Calculated properties

FeS$_2$ (iron(II) disulfide), film with its surfaces parallel to the (001) planes, ca. 8 Å thick, outermost sulfur exchanged for selenium by PBE -> electron affinity 3.9 eV
Al1 Cu1 (space group No. 12) by AM05 -> theoretical band gap 0.0 eV; vs observed: Al1 Cu1 (body-centered orthorhombic): band gap 0 eV (metallic, no gap)
RuAl (ruthenium aluminide) (space group No. 123), substitutional Ge impurity at the Al site, -2.4% biaxial strain in the (001) plane, 1/16 doping by PBE -> density of states within about 0.4 eV of the Fermi level 0.673 states/eV per atom
Ni1 Pd1 Si2 (space group No. 31), (010) facet, 16.1 Å thick by PBE -> density of states within about 0.2 eV of the Fermi level 0.394 states/eV per atom
3C-SiC (space group F-43m), (110) surface, 6.2 Å film, hydrogen-capped by PBE -> electron affinity 2.7 eV
Al11 Ga1 Mo3 Ti3 (space group No. 8), distant pair by LDA (remark: doubtful: the cells may differ in a second way, such as a distortion that only some of them made, so their differences needn't come from the stated change) -> density of states within about 0.4 eV of the Fermi level 0.623 states/eV per atom
Al2 As3 Ga3 P2 (space group No. 44), substitutional Fe impurity at the Ga site (site 2 of 2), 16.7% Fe substitution by PBEsol (remark: doubtful: the moment doesn't fit the electron count, so bands are partly filled on this k-mesh) -> net spin moment of the cell 3.906 μB, largest spin moment on one atom 2.890 μB
alpha-yttrium by rVV10 -> theoretical band gap 0.0 eV; vs observed: band gap 0 eV (α, a metal, no gap)
As5 Ga1 In5 Sb1 (space group No. 156), neutral antisite Ga on the In sublattice (site 5 of 5), 48-atom simulation cell, with respect to the elemental phases by SevenNet-l3i5 (machine-learned potential) -> formation energy -0.1 eV
Nb2 Si6 Ta1 (space group No. 21) by PBE -> mean distance from Nb to its 10 nearest neighbours 2.715 Å
AlBN2 (space group Pmc21) by HSE06 -> theoretical widest gap near the Fermi level 5.471 eV, theoretical gap between filled and empty levels 5.471 eV
Ge3 Si1 (space group No. 156), neutral Si vacancy (site 1 of 3), Si-rich environment, 36 atoms per supercell by r²SCAN+rVV10 (remark: doubtful: it includes the strain energy of another functional's geometry) -> formation energy 3.2 eV
CdHg2Te3 (space group Imm2), (010) surface, 13.8 Å film by r²SCAN -> electron affinity 4.3 eV
rhombohedral Al4C3 (space group R-3m), (11-20) surface, 8.4 Å film by HSE06 -> ionization energy 5.2 eV
Co1 Ge2 Ni1 Si2 (space group No. 160), (11-20) facet, 7.8 Å thick by PBEsol -> surface energy 1.4 J/m²
Au2 Y3 (space group No. 127), neutral H interstitial defect, supercell size: 30 atoms by r²SCAN -> density of states within about 0.4 eV of the Fermi level 0.971 states/eV per atom